Computed values

Ga₅In₂N₅Sb₂ in R3m | PBEsol | energy of formation -0.14 eV per atom
CuInS₂ in R3̄m | HSE06 (remark: doubtful) | hole mass (harmonic mean over directions) 0.667 m_e [observed: CuInS2 (roquesite, I-42d): hole mass = 1.3 m_e (Hall effect)]